r2SCAN+rVV10 predicts that the (01-15) surface of Ni4Pd in R-3m has an electron work function of 4.94 eV. r2SCAN gives the Ba10Ni5O17(100) surface in C2/m an electron work function of 2.21 eV. r2SCAN predicts that the (010) surface of Ti5TaC5 in C2/m has an electron work function of 3.84 eV. r2SCAN gives the RhPdSn(210) surface in Pnma an electron work function of 4.64 eV. r2SCAN predicts that the LiMnAl2(210) surface in Fm-3m has an electron work function of 3.67 eV. r2SCAN predicts that the (01-18) surface of Co3Ni4Cu in R-3m has an electron work function of 4.95 eV. PBEsol predicts that the MnFeC(10-10) surface in P63mc (no spin) has an electron work function of 4.93 eV. r2SCAN gives the (021) surface of Mn3IrAl in P212121 an electron work function of 3.99 eV.